When the intermetallic NpPt(010) surface (Cmcm, #63) (slab thickness = 15.4 Å) is calculated with LDA, the electronic DOS in a window of about ±0.2 eV centered on the Fermi energy is 3.929 states/eV per atom, the near-E_F spin polarization is 83.77 % and the maximum atom-resolved spin moment is 3.568 μ_B.

When the In_Zn defect in magnesium mercury zinc telluride (Mg2HgZnTe4) (P-4m2, #115) (1/4 substitution) is calculated with LDA (remark: doubtful: it includes the strain energy of another functional's geometry), the substitution energy E_sub is 0.59 eV.

We ran HISS+SOC on RhSbSe4 (C2/m, #12) and found that its calculated band gap E_g is 0.85 eV.

When the neutral Mg_Zn defect (site 4 of 4) in magnesium cadmium zinc telluride (MgCd2Zn4Te7) (R3m, #160) (supercell size: 42 atoms) is calculated with HSE06, the average outward breathing displacement of the defect's nearest neighbours is 0.099 angstrom and the max. displacement of host atoms is 0.104 angstrom.

When the (001) surface of Ca4Mg (P-421c) (7.7 Å film) is calculated with HISS, the electronic DOS in a window of about ±0.2 eV centered on the Fermi energy is 0.763 states/eV per atom.

We ran r²SCAN+D3(BJ)-ATM on the neutral Hf_Zr defect in hafnium titanium zirconium oxide (Hf2TiZrO8) (I-4, #82) (48-atom simulation cell, with respect to the elemental phases) (remark: doubtful: it includes the strain energy of another functional's geometry) and found that its defect formation enthalpy ΔH_f is -0.10 eV.

When the ordered Si0.5Ge0.5(100) surface (Pnnm, #58) (11.1 Å layer with hydrogen surface passivation) is calculated with PBEsol, the electron affinity is 3.73 eV.

We ran PBEsol on the intermetallic LaZn2In(001) surface (Pmma, #51) (slab thickness = 7.7 Å) and found that its surface formation energy is 0.73 J m-2.

We ran HLE16 on a (11-20) slab of chromium aluminum fluoride (CrAlF6) (R-3, #148) (slab thickness = 12.4 Å) and found that its maximum atom-resolved spin moment is 3.115 μ_B.

When the intermetallic CaGa4(100) surface (I4/mmm, #139) (slab thickness = 8.6 Å) is calculated with r2SCAN, the average nearest-neighbor distance ⟨d_NN⟩ is 2.699 angstrom, the vertical distance between the film's topmost and bottommost nuclei is 6.798 angstrom and the minimum distance between any two atoms is 2.511 angstrom.

We ran PBEsol on a (100) slab of uranium iridium germanide (UIr2Ge2) (P4/nmm, #129) (slab thickness = 6.2 Å) (remark: not the ground state; doubtful: the result may have an error that comes from the set-up or the analysis) and found that its maximum atom-resolved spin moment is 2.056 μ_B.

When the N_O defect (4-fold site) in zinc orthosilicate (Zn2SiO4) (P-3m1, #164) (12.5% N-doped) is calculated with optPBE-vdW, the total magnetization of the cell is 1 μ_B and the maximum atom-resolved spin moment is 0.380 μ_B.